the gas-phase reaction Sn(SiH3)Cl3 → SnCl3 + SiH3 was studied in PBE0-D3(BJ), where its Sn-Si distance to the leaving ligand in the reactant equals 2.567 Å, its total Wiberg-Mayer bond order to the leaving ligand equals 0.88, its relaxed force constant of the bond that breaks equals 136 N/m, its Bader charge on the leaving ligand in the reactant equals 0.20 e and its electronic dissociation energy to unrelaxed fragments equals 268 kJ/mol.